Simulation summary

crystal  space group  case  theory  IP [eV]
Pb3TiO5  Pmmn  (001) surface  r²SCAN  5.62
(001) α-PbO surface  P4/nmm, No. 129  -  r2SCAN+rVV10  4.41